r²SCAN+U gives Rb2NaMn3F12 in P-1, no. 2 a conduction-band effective mass of 19.00 m_e. r²SCAN+U+rVV10 predicts that RbCaCoBr5 in C2/c has a ΔE to next VB (same spin) of 0.00 eV. DFT-r2SCAN gives Sc4GeSe2 in Cmcm a Se 4p orbital occupancy per atom of 4.7 and an occupied Se 4p band centre relative to EF of -5.18 eV. DFT-r2SCAN gives Y3Zn2Ga in P4/mmm, no. 123 an ε1 at 633 nm of 1.1 and an ε2 at 633 nm of 20. In experiments on Sr3Ga2P4 (C2/c), the density is 3.931 g/cm³ (monoclinic, single crystal, 200 K, X-ray density). DFT-r2SCAN predicts that Sr3Ga2P4 in C2/c, no. 15 has a G-modulus of 31.7 GPa, a Young's modulus of 79.5 GPa, a Poisson's ratio of 0.25, a mass density of 3.89 g/cc, a bulk modulus B of 53.4 GPa and a universal anisotropy factor AU of 0.53. DFT-HSE06 gives Bi3(Se2O5)(SeO3)3F in P21, no. 4 a calculated band-gap energy of 4.88 eV. DFT-r2SCAN predicts that Hf4SnC3 in P63/mmc, no. 194 has a 5d-projected local density of states at the Fermi level per eV per hafnium atom of 0.42, a 5s-projected local density of states at the Fermi level per eV per tin atom of 0.017, a 5p-projected local density of states at the Fermi level per eV per tin atom of 0.16 and a 2p-projected local density of states at the Fermi level per eV per carbon atom of 0.076. DFT-r2SCAN predicts that ZrGa3 in I4/mmm has a G-modulus of 82.4 GPa, a Young's modulus of 198 GPa, a Poisson's ratio of 0.20, a mass density of 7.25 g/cc, a bulk modulus B of 109 GPa and a universal anisotropy factor AU of 0.41. DFT-r2SCAN gives Ca2Cu5Zn5 in Pmmm, no. 47 an average volume per atom of 15.8 Å³ per atom. DFT-r2SCAN gives Ca4AlP in P2/c, no. 13 a C_abs/V of a small sphere in water (400–700 nm) of 25 μm²/μm³ and a C_abs/V of a small sphere in water (700–1350 nm) of 7.5 μm²/μm³. DFT-r2SCAN gives InSn2 in I4/mmm, no. 139 an average QTAIM atomic volume of In of 25.7 Å^3 and an average QTAIM atomic volume of Sn of 27.7 Å^3. DFT-r2SCAN predicts that CaGe(PO4)2 in C2/m, no. 12 has a stiffness matrix element C46 of -15.0 GPa. r²SCAN+rVV10 predicts that BaRhSb in P213, no. 198 has a ħω_p (intraband, unscreened) of 2.23 eV, a lowest bulk plasmon energy of 11.21 eV, a solar absorptivity of the opaque material of 50 %, a luminous transmittance T_lum for a 10 nm thin film of 29 % and an average interband ε₂ between 800 and 2500 nm of 24. DFT-r2SCAN predicts that WMo2Fe in Cmm2, no. 35 has a DOS(EF) (with SOC) of 0.53 per eV per atom. r²SCAN + SOC gives Na2In2Se3S in C2, no. 5 a spin splitting of the valence band of 5 meV, a linear spin-splitting coefficient for holes of 0.14 eV Å, a conduction-band spin splitting of 0.00 meV and a CB spin-splitting coefficient α of 0.09 eV Å. r²SCAN+rVV10 shifted to the HSE06 gap predicts that PtC6N4H12Cl2 in P-1, no. 2 has a principal refractive index at 589 nm (43° from a) of 1.61, a refractive index n at 30° from [010] (λ = 589 nm) of 1.76 and a refractive index n for 589 nm light polarised at 37° to the c axis of 1.98.